DFT (LDA) gives the (110) surface of Co4CuSc5 in P4/mmm, no. 123 (thickness t = 8.7 Å) a work function Φ of 3.99 eV.

DFT-r2SCAN predicts that Fe substituting for Pt (site 7 of 7) in Pt7NiSi8 in Pm (1 in 14) has a DOS within ~0.4 eV of EF of 0.236 states/eV per atom.

BEEF-vdW gives the (100) surface of Fe2NiPd3 in C2/m, no. 12 (thickness t = 15.8 Å) a DOS within ~0.2 eV of EF of 0.815 states/eV per atom, a spin polarization ratio near the Fermi energy of -67.72 % and a maximum atom-resolved spin moment of 3.212 μ_B.

TASK gives the point defect In_Zn in CdS2Zn in I-4m2, no. 119 (1 of 8 replaced) a theoretical largest gap near EF of 2.256 eV and a theoretical highest occupied to lowest unoccupied eigenvalue gap of 0.000 eV.

N12 predicts that the neutral point defect V_Sn in O7Sn2Zn3 in Cmc21, no. 36 (48-atom cell, chemical potentials of the pure elements) (remark: doubtful: it includes the strain energy of another functional's geometry) has an E_form of 10.48 eV.

HSE12s gives the (110) surface of AlMoRu in I4mm, no. 107 (thickness t = 6.2 Å) a theoretical VBM–CBM gap of 0.00 eV.

DFT-r2SCAN predicts that the point defect Cr_Ti (3-fold site) in C2SiTi3 MAX phase (1 of 24 replaced) has a DOS within ~0.4 eV of EF of 0.347 states/eV per atom.

DFT (LDA) gives Ag3GaMg4 in P4/mmm, no. 123 a DOS within ~0.4 eV of EF of 0.305 states/eV per atom.